Simulation summary

We ran r2SCAN meta-GGA on TiTcSi (space group Pnma) and found that its volume per atom is 14.4 A^3/atom. We ran DFT (PBE) on LaIrS₃ (space group Pnma) and found that its net magnetic moment μ is 0.00 μB per atom.